Calculated properties

PBE predicts that high quartz (SiO2) (+3% biaxial strain in the (10-10) plane, other dimensions held) has an average in-plane stress (tensile positive) of 8.587 GPa.